First-principles data

Task: estimate the GGA-PBEsol result for Mg2TiGeO6 (space group R3) (+1.5% biaxial strain in the (0001) plane).
Answer: strain energy E$_s$ 5.380 meV/atom and mean in-plane normal stress in the tension-positive convention 5.995 GPa

Q: What does GGA-PBE give for ordered Si$_{0.5}$Ge$_{0.25}$Sn$_{0.25}$ (space group P3m1) (-1% (0001) biaxial strain)?
A: The strain energy E$_s$ is 2.573 meV/atom and the mean in-plane normal stress in the tension-positive convention is -1.563 GPa.

Task: estimate the GGA-PBEsol result for LuYSi$_2$O$_7$ (space group C2) (+0.75% strain applied along the [010] axis).
Answer: strain energy E$_s$ 0.203 meV/atom and tension-positive uniaxial stress 0.836 GPa

Task: estimate the PBE+D3(BJ) result for ordered Sn$_{0.5}$Ge$_{0.5}$S$_2$ (space group P2/m) (+2.25% shear deformation between [010] and [001]).
Answer: strain energy E$_s$ 1.708 meV/atom and τ 1.161 GPa